Simulation summary

Crystal, Case, Theory, Result
gaseous NbBr5, -, PBE0-D3(BJ), shortest Nb-Br distance from center to ligand 2.417 angstrom; longest Nb-Br bond length from the central atom to a ligand 2.468 angstrom; partial charge on the central Nb from intrinsic atomic orbitals 1.08 e; net Bader charge on the Nb center 2.16 e
gaseous NbBr5⁺, "doublet, rearranged, cation of: niobium pentabromide", ωB97X-D3(BJ), minimum internuclear distance r_min(Nb–Br) 2.320 angstrom